Simulation summary

r2SCAN meta-GGA gives a two-dimensional structure of Hf2ZrSnSe4Te3S (remark: doubtful: the cell and its end members may not have kept one structure) a mixing energy relative to isostructural Hf2Zr2Se4Te3S and Hf2Sn2Se4Te3S sheets of 1.865 meV/atom.